Calculated properties

1. α-Al2O3 (R-3c), La on Al's site next to a vacancy of O, charge -1, spin 1/2, about C1 symmetry, nucleus: Al with 5 O at 1.87 to 2.06 Å, 2.96 Å from the atom with the most spin: PBEsol on HSE06 geometries (remark: the isotropic part lacks core polarization) isotropic ²⁷Al hyperfine coupling a -23.9 MHz, axial ²⁷Al hyperfine coupling b (A∥ = a + 2b) 1.51 MHz
2. 2H-AlN, (Sc(Al)–N(i)) defect complex, charge +2, spin 1/2, about Cs symmetry, nucleus: Al with 4 N at 1.83 to 1.93 Å, 1.93 Å from the atom with the most spin, mean of 2 alike: r2SCAN on HSE06 geometries (remark: the isotropic part lacks core polarization) isotropic ²⁷Al hyperfine coupling a 30.1 MHz, axial ²⁷Al hyperfine coupling b (A∥ = a + 2b) 7.60 MHz